## D019 MoCo3 (P63/mmc), +1% biaxial strain in the (0001) plane
DFT-PBEsol results
electronic density of states near the Fermi level (within about 0.2 eV): 0.825 states/eV per atom
DOS spin polarization near EF: -2.43 %
max. atomic spin moment ms: 0.314 μ_B
strain energy: 3.963 meV/atom
average in-plane stress (tensile positive): 5.697 GPa

## tetragonal PbMoF6 (#87)
PBEsol+SOC results
electronic density of states near the Fermi level (within about 0.2 eV): 0.889 states/eV per atom
max. atomic spin moment ms: 1.661 μ_B
maximum on-site orbital magnetic moment (absolute value): 0.236 μ_B